{"compound": "YOI/ZrNCl van der Waals heterostructure", "method": "r2SCAN+rVV10 with HSE06 band edges", "electron barrier from the bottom layer into the top layer [eV]": 2.16}
{"compound": "HfS₃/HfNCl van der Waals heterostructure", "method": "r2SCAN+rVV10 with HSE06 band edges", "electron barrier from the bottom layer into the top layer [eV]": -0.515}